Computed values

Crystal & Symmetry & Functional & Result \\
\hline
TaHPo2 & R3m & HSE06 & calculated least direct gap 1.89 eV; calculated band gap with spin-orbit coupling 0.94 eV; calculated least direct gap with spin-orbit coupling 1.39 eV \\
SnBiTe2 & Cmcm & r2SCAN+rVV10 & width of hyperbolic range 0.00 eV; mean interband ε2 from 800 to 2500 nm 47 \\
CaMgBr4 & P2/m & HSE06 & calculated least direct gap 5.24 eV; calculated band gap with spin-orbit coupling 5.12 eV; calculated least direct gap with spin-orbit coupling 5.12 eV \\
Al5Mo & P321 & r2SCAN & colour CIELAB (L*) 79; colour CIELAB (a*) 0.00; colour CIELAB (b*) 1; colour CIELAB (C*) 1 \\